With r2SCAN+rVV10, we obtain for Zr2C (P-3m1) a cell volume per atom of 17 Å^3/atom.
With HSE06 hybrid DFT, we obtain for monoclinic Ba2O8Ti3 (C2/m, monoclinic) a calculated minimum vertical gap between the valence and conduction bands of 4.37 eV and a calculated E_g (with SOC) of 4.32 eV.
With r2SCAN meta-GGA, we obtain for the (10-10) surface of Nb2S3 (P6322) a surface energy γ of 1.5 J m-2.
Calculations on rhombohedral ordered In0.5Al0.5F3 (R-3, rhombohedral) with r2SCAN+rVV10 yield a magnetic moment of 0.0 μB/atom.
With r2SCAN+U, we obtain for α-MoO3 a density ρ of 4.90 g/cm3 and an E_hull (compound itself excluded from the hull) of 61 meV/atom. Measurements on it find a density of 4.709 g/cm³ (molybdite, X-ray density).
Calculations on monoclinic Ba3IrO6 (P21/c, monoclinic) with r2SCAN meta-GGA yield a mean surface energy of the equilibrium morphology of 0.84 J m-2, an area fraction of the dominant facet family in the Wulff shape of 24 %, an equilibrium crystal shape (ECS) flatness of 1.01, an elongation of the equilibrium crystal habit of 1.06, an equilibrium crystal shape (ECS) sphericity Ψ of 0.95 and a 5 nm particle formation energy of -2.115 eV atom⁻¹.
Calculations on hexagonal Li7Nb9O18 (P63/mmc, hexagonal) with r2SCAN meta-GGA yield an elastic shear modulus of 89 GPa and a Young's modulus E of 222 GPa.
Calculations on monoclinic C9Zr10 (C2/c, monoclinic) with r2SCAN meta-GGA yield an elastic shear modulus of 158 GPa and a Young's modulus E of 377 GPa.
With r2SCAN meta-GGA, we obtain for Ta6NiPd (Pm-3) a density ρ of 15.50 g/cm3, an E_hull (compound itself excluded from the hull) of 81 meV/atom, an E_coh of 7.18 eV atom⁻¹ and an electronic density of states at the Fermi level N(E_F) of 0.79 per eV per atom.
Calculations on zinc-blende SZn (F-43m, cubic) with r2SCAN meta-GGA yield a formation enthalpy of -1.0 eV atom⁻¹. Experiment gives SZn (F-43m) a formation enthalpy of -209 kJ/mol (cubic (α)).
Calculations on tetragonal O2W (P42/mnm, tetragonal) with r2SCAN+U yield a bulk modulus B of 260 GPa.
Calculations on orthorhombic NiTe3(001) (Pnnm, orthorhombic) (slab: large) with r2SCAN meta-GGA yield an adsorption energy of COOH calculated with the r²SCAN functional of -0.27 eV, an adsorption energy of HCOO calculated with the r²SCAN functional of -0.52 eV and a r2SCAN adsorption energy difference (COOH minus HCOO) of 0.25 eV.